Simulation summary

a-HfO₂, initial OH density 6.7 nm⁻², OH → Cl exchange 1.7 nm⁻², reaction OH(surface) + 1/2 Cl2(g) → Cl(surface) + 1/2 O2(g) + 1/2 H2(g), 1.20 nm² cell; RPBE//r2SCAN+rVV10 (remark: not checked against measurements; a rebuilt layer, which a real surface needn't reach; one patch of a glass that a learned potential made); average reaction energy from zero to this coverage: 0.95 eV
initially bare Cu(100), after adsorbing 7.9 H per nm², reaction 1/2 H2(g) → H(surface), 1.01 nm² cell; rev-vdW-DF2//r2SCAN+rVV10 (remark: r2SCAN+rVV10 missed its lab check; a rebuilt layer, which a real surface needn't reach); average reaction energy from zero to this coverage: -0.14 eV; incremental reaction energy, averaged from 3.9 per nm² up to this coverage: -0.17 eV
initially bare Al(111), after adsorbing 7.3 I per nm², reaction HI(g) → I(surface) + 1/2 H2(g), 0.83 nm² cell; r2SCAN+rVV10 (remark: this method missed its lab check; a rebuilt layer, which a real surface needn't reach); average reaction energy from zero to this coverage: -1.34 eV
H-adsorbed Si(100) (θ = 1.7 H/nm², clean starting surface: p(2×2), buckled dimers), reaction H(g) → H(surface), 1.18 nm² cell; rev-vdW-DF2//r2SCAN+rVV10 (remark: r2SCAN+rVV10 missed its lab check on metals); average reaction energy from zero to this coverage: -3.34 eV